Simulation summary

We ran r2SCAN ΔSCF on HSE06 geometries on a Si atom (bonded to 3 O at 1.63 to 1.65 Å and 1 Si at 2.39 Å; 1.8 Å from the defect's centre; 0.1 Å into the amorphous SiO2 from the interface) at a Si vacancy (charge 0; 0.6 Å into the Si from the interface) in a stack of Si(001)–SiO$_{2}$ interface model 3 (remark: atoms' shifts narrowly missed their lab check; one small model of the interface; includes a wider rearrangement of the stack; atoms move off their sites; the frozen core made Si's shifts 12% too large in test molecules) and found that its Si 2p BE shift vs. the same atom without the defect is 3.18 eV.